G0W0@r2SCAN (with r2SCAN's spin-orbit coupling added) predicts that orthorhombic LaGaO3 (Pnma, No. 62) has a calculated smallest direct gap from G0W0 with spin-orbit coupling of 5.97 eV and a calculated G0W0+SOC direct–fundamental gap difference of 0.11 eV.
G0W0@r2SCAN (with r2SCAN's spin-orbit coupling added) predicts that monoclinic SrP3 (C2/m, No. 12) has a calculated smallest direct gap from G0W0 with spin-orbit coupling of 1.70 eV and a calculated G0W0+SOC direct–fundamental gap difference of 0.36 eV.
G0W0@r2SCAN gives triclinic K2B4O5(OH)4·H2O (P-1, No. 2) a calculated smallest direct gap from G0W0 with spin-orbit coupling of 8.98 eV and a calculated G0W0+SOC direct–fundamental gap difference of 0.05 eV.
G0W0@r2SCAN (with r2SCAN's spin-orbit coupling added) predicts that triclinic Cd4Te6O13Cl6 (P-1, No. 2) has a calculated smallest direct gap from G0W0 with spin-orbit coupling of 5.22 eV and a calculated G0W0+SOC direct–fundamental gap difference of 0.07 eV.